DFT results

1. Tl₂SBr₆ (Fm3̄m): optPBE-vdW max. Γ phonon freq. (computed cell) 278.5 1/cm
2. CaO: r²SCAN ε_s 14.0 [expt.: static permittivity 11.8 (NaCl type)]
3. KLuTe₂ (R3̄m), on the lattice of KSmTe2: HSE computed E_g^dir 3.117 eV
4. MgYAgCu (F4̄3m): PET-OMat-S (machine-learned potential) Hill shear modulus 11.86 GPa, Young's modulus (Voigt–Reuss–Hill average) 33.54 GPa, C11 81.53 GPa, C12 56.73 GPa, C44 11.52 GPa, ν_H 0.414
5. Sr₂OBr₂ (Ibam): r²SCAN density ρ 4.238 g/cm3, mean NN distance 2.672 Å, unit cell dimension a 7.161 Å, cell length b 12.12 Å, length of lattice vector c 6.342 Å, average nearest-neighbor distance around Br (CN = 10) 3.512 Å
6. CdHfF₆ (Fm3̄m), at 16 GPa: r²SCAN ε_s 26.9
7. IrCd₂ (Fm3̄m): N12 C44 27.34 GPa, ν_H 0.379, polycrystalline longitudinal sound velocity 3.504 km/s, transverse wave speed c_T in a polycrystalline solid 1.547 km/s, elastic-constant Debye temperature T_D 188.3 K
8. Ba2Ge3Sn (Pmm2): PBEsol+D3(BJ) electronic density of states near the Fermi level (within about 0.2 eV) 0.417 states/eV per atom